First-principles data

- monoclinic Ag$_{2}$Cs$_{3}$P$_{2}$Rb (Pm, no. 6): r2SCAN+rVV10 energy above hull 5 meV/atom, cohesive energy 2.50 eV/atom, density 4.79 g/cm³
- BaNiPuS3 (Cmcm): DFT-r2SCAN formation energy -1.83 eV/atom